Simulation summary

compound	symmetry	case	method	remark	result	experiment
trigonal TiWVC3	P3m1	(10-10) in-plane biaxial strain of -1%	TPSS	-	density of states N(E) averaged over approximately E_F ± 0.2 eV 0.467 states/eV per atom	-
AuBO2	I-42d	-	RPA@r2SCAN	-	E_f -1.17 eV/atom	-
orthorhombic MgZr3Pt2AgAl2	Amm2	-	r2SCAN+SOC	-	density of states N(E) averaged over approximately E_F ± 0.2 eV 0.352 states/eV per atom	-
tetragonal Dy2ScInO	P4/mmm	-	HSEsol	-	electron spin polarization in an energy window around E_F -12.06 %; largest atomic spin magnetic moment 5.064 Bohr magnetons	-
trigonal AgAlSe2	P3m1	-	r2SCAN	-	calculated bandgap energy 1.47 eV	AgAlSe2 (chalcopyrite, I-42d): band gap = 2.55 eV
trigonal NbMoSi4C6	P3m1	-	LAK	-	net magnetization 0.07 μB per atom	-
Si3GeC6	Cm	+0.75% biaxial strain in the (100) plane	PBEsol	-	E_strain 1.693 meV per atom; half-trace of the in-plane stress tensor (compression negative) 3.559 GPa	-
baddeleyite-type HfO2	-	[001]–[010] shear strain: +3.38%	PBE0-1/3	-	calculated bandgap energy 7.20 eV	unstrained HfO2 (monoclinic, P21/c): band gap = 5.7 eV
trigonal CaTc2O8	P-3m1	-	vdW-DF2	-	G_Hill 10.74 GPa; E_VRH 26.27 GPa; C11 63.49 GPa; C12 24.10 GPa; C13 12.17 GPa	-
orthorhombic Sc4GaAs5	Imm2	-	PBEsol	-	bulk modulus B_0 59 GPa	-
rhombohedral Si2GeSn	R3m	-	PBEsol	-	atomic volume 23.9 Å3/atom	-
Zr3V2NbN6	P3m1	-	vdW-DF3-opt1	doubtful: it includes the strain energy of another functional's geometry	E_f -1.59 eV/atom	-
AgZnVO4	I-4	+1.6% biaxial strain in the (100) plane	r2SCAN	-	E_strain 1.663 meV per atom; half-trace of the in-plane stress tensor (compression negative) 1.098 GPa	-
rhombohedral Ag5Sn	R32	-	r2SCAN-L	-	E_f 0.02 eV/atom	-
cubic Rb2PdH6	Fm-3m	-0.8% uniaxial deformation along [110]	HSE06	-	calculated bandgap energy 4.48 eV	-
InB3PSb3	Pmm2	-	PET-OMat-S (machine-learned potential)	without LO-TO splitting	top zone-centre optical mode 653 1/cm	-